[optB88-vdW//rev-vdW-DF2] CH3 adsorbed on Al-terminated θ-CuAl2(001) precovered with 6.8 CH3 per nm², 1.46 nm² cell (remark: the same calculation in rev-vdW-DF2 missed its lab check on clean surfaces; the surface itself rearranges): adsorption energy E_ads (negative = bound) = -1.76 eV, change in adsorption energy relative to the clean surface (positive = weaker binding) = 0.53 eV
[rev-vdW-DF2] SiH₂F₂/RhSi(011) (MnP-type, Si-terminated, axes b < a < c) (remark: this method missed its lab check; some starts fell apart, so it may be short-lived): adsorption energy E_ads (negative = bound) = -0.54 eV, formation energy taking HF(g), SiH₄(g) and H₂(g) as reference states = -3.02 eV
[rev-vdW-DF2] Mo((CH3)3CN)2(N(CH3)2)2 adsorbed on Mo/Si-terminated tetragonal MoSi2(110) (remark: this method missed its lab check): adsorption energy E_ads (negative = bound) = -3.18 eV, formation energy taking Mo(s), CH₄(g), NH₃(g) and H₂(g) as the reference states = 7.34 eV
[rev-vdW-DF2//r2SCAN+rVV10] SiMe2Cl2 adsorbed on Si0.5Ge0.5(100)-(2×1), with one H on each dimer atom, intact molecule, surface coverage 0.82 nm^-2 (remark: not checked against measurements; one random arrangement of the alloy): adsorption energy (negative if bound) = -0.32 eV
[r2SCAN+rVV10] H₂O on unpassivated, bare Co(0001), intact molecule, surface coverage 1.19 nm^-2 (remark: this method missed its lab check): adsorption energy (negative if bound) = -0.55 eV
[HSE06-D3//r2SCAN+rVV10] H2O adsorbed on hydroxylated monoclinic ZrO2(-111), with 2.3 terminal OH, 2.3 bridging OH and 2.3 H2O per nm², intact molecule, surface coverage 0.75 nm^-2 (remark: not checked against measurements): adsorption energy (negative if bound) = -1.01 eV
[RPA@PBEsol//r2SCAN+rVV10] acetylacetone (enol) adsorbed on Si(111), with one H on each top Si atom, intact molecule, surface coverage 0.87 nm^-2 (remark: not checked against measurements; at best metastable, as a reacted form is lower in r2SCAN+rVV10): adsorption energy (negative if bound) = -0.28 eV
[rev-vdW-DF2//r2SCAN+rVV10] HBr on amorphous SiO₂ with 4.1 OH/nm², intact molecule, surface coverage 0.69 nm^-2 (remark: the same calculation in r2SCAN+rVV10 missed its lab check; one small patch, and a learned potential made the glass; the surface is metastable, as it has a lower form): adsorption energy (negative if bound) = -0.44 eV
[RPBE//rev-vdW-DF2] SiI₃CH₃ surface species on an WSi₂(112) slab (tetragonal, Si-terminated) (remark: the same calculation in rev-vdW-DF2 missed its lab check): adsorption energy E_ads (negative = bound) = 0.32 eV, formation energy referenced to gas-phase CH₄, SiH₄, HI and H₂ = -1.27 eV
[RPBE-D3//r2SCAN+rVV10] SiH₂I₂ on OH-terminated hexagonal La₂O₃(0001) with 10.0 OH per square nanometre, intact molecule, surface coverage 0.83 nm^-2 (remark: not checked against measurements; partly dissociated, with a bond stretched by over 18%; distant slab atoms move, so it may depend on the cell's size; one of several forms of this termination; the surface is metastable, as it has a lower form; at best metastable, as a reacted form is lower in r2SCAN+rVV10; a bond of the surface opens): adsorption energy (negative if bound) = -1.24 eV
[r2SCAN+rVV10] H₂O adsorbed on fluorinated bixbyite Y₂O₃(111) with 9.3 F per nm², intact molecule, surface coverage 0.52 nm^-2 (remark: not checked against measurements; one of several forms of this termination): adsorption energy (negative if bound) = -0.88 eV
[HSE06-D3//r2SCAN+rVV10] O₃ on hydroxylated wurtzite ZnO (101̄0) with 3.0 on-top OH, 3.0 bridging OH and 3.0 co-adsorbed H₂O molecules per nm², intact molecule, surface coverage 0.75 nm^-2 (remark: not checked against measurements; the gap nearly closes, so it's sensitive to the cell and method): adsorption energy (negative if bound) = -0.10 eV